{"formula": "Zn7MgS8", "sg": "P3m1, no. 156", "xc": "MACE-MPA-0 (machine-learned potential)", "energy of formation [eV per atom]": -0.88}
{"formula": "AlPd4RuI2", "sg": "I4/mmm, no. 139", "case": "v_Al^{0} defect, 32-atom cell, from the pure elements", "xc": "PET-OMat-S (machine-learned potential)", "remark": "doubtful: it includes the strain energy of another functional's geometry", "defect formation energy [eV]": 4.08}